Q: What does transition-state theory on optB88-vdW//r2SCAN+rVV10 (no better than guessing on published processes) give for the initial uptake of Hf(NO3)4 after the inhibitor aniline (100 Pa; a layer with a one-molecule gap in each cell wherever it stays) on bare Cu(111) versus amorphous SiO2 with 4.1 OH per nm² (precursor at 10 Pa) (remark: r2SCAN+rVV10 missed its lab check on sticking probabilities; first steps on ideal surfaces, not a film's selectivity; one patch of a glass that a learned potential made; the slab has a lower form; this approach missed its lab check on selectivity; uptake on Cu(111) is rough)?
A: The log10 of the uptake rate ratio of Cu(111) to SiO₂ at 250 °C is 2.4 and the log10 of the uptake rate ratio of Cu(111) to SiO₂ at 350 °C is 3.0.